Computed values

Compound & Space group & System & Functional & Distance from the Mg atom to its nearest neighbour, C (charge +4) [Å] & Displacement of the Mg atom from the lattice site (charge +4) [Å] & Distance from the Mg atom to its nearest neighbour, C (charge +3) [Å] & Displacement of the Mg atom from the lattice site (charge +3) [Å] & Distance from the Mg atom to its nearest neighbour, Si (charge +2) [Å] & Displacement of the Mg atom from the lattice site (charge +2) [Å] \\
\hline
4H-silicon carbide & No. 186 & substitutional magnesium impurity at the carbon site (Mg$_\text{C}$), Wyckoff 2a site, 4-fold coordinated by Si, mean neighbour distance 1.89 Å & DD-RSH-CAM & 2.12 & 1.06 & 2.14 & 1.00 & 2.28 & 0.75 \\